Within r2SCAN+rVV10, RbIn2Br6 (P-4) is found to have a magnetic moment per atom of 0.0 μB/atom.
Within r2SCAN+rVV10, Cs$_{2}$NiSnCl$_{6}$ (R$\bar{3}$m) is found to have a magnetic moment per atom of 0.0 μB/atom.
Within r2SCAN meta-GGA, Zr2Ru6B (Fm-3m) is found to have a magnetic moment per atom of 0.0 μB/atom.
Within HSE06 hybrid DFT, MnPdF$_{4}$ (Cmmm) is found to have a magnetic moment per atom of 0.5 μB/atom.
Within r2SCAN meta-GGA, BaB$_{2}$Se$_{6}$ (Cmce) is found to have a magnetic moment per atom of 0.0 μB/atom.
BaCaRe2N4 (P4/mmm) was studied in r2SCAN meta-GGA, where its magnetic moment per atom equals 0.0 μB/atom.
Within r2SCAN meta-GGA, LuMn$_{2}$O$_{5}$(OH) (Cm) is found to have a magnetic moment per atom of 0.0 μB/atom.
RbVWCl$_{6}$ (Cm) was studied in r2SCAN+U+rVV10, where its magnetic moment per atom equals 0.7 μB/atom.
Li$_{2}$BaSn (P6$_{3}$mc) was studied in r2SCAN meta-GGA, where its magnetic moment per atom equals 0.0 μB/atom.
Cd$_{3}$Se$_{3}$I$_{4}$ (Pm) was studied in HSE06 hybrid DFT, where its magnetic moment per atom equals 0.0 μB/atom.
Li$_{7}$Rh (P$\bar{6}$m2) was studied in r2SCAN meta-GGA, where its magnetic moment per atom equals 0.0 μB/atom.
Within r2SCAN meta-GGA, Li10Ge5IrO18 (C2) is found to have a magnetic moment per atom of 0.0 μB/atom.